DFT results

V_O carrying 2 extra H atoms near the Al2O3 interface with cation-terminated In0.5Ga0.5As(001), 0.1 Å into the In0.5Ga0.5As from interface 1, the upper cation-terminated (001) face of In0.5Ga0.5As against Al2O3; HSE06 hybrid DFT (remark: one site in one model; shallow levels aren't counted); q(EF = E_VBM), In0.5Ga0.5As 2 e; q(EF = E_CBM), In0.5Ga0.5As 0.00 e
As_Ga point defect near the interface of a coherent In0.5Ga0.5As epilayer on InP(001), 2.3 Å into the In0.5Ga0.5As from interface 1, at a site bonded to 4 As; TASK (remark: one site in one model; shallow levels aren't counted); q(EF = E_VBM), In0.5Ga0.5As 2 e; q(EF = E_CBM), In0.5Ga0.5As 0.00 e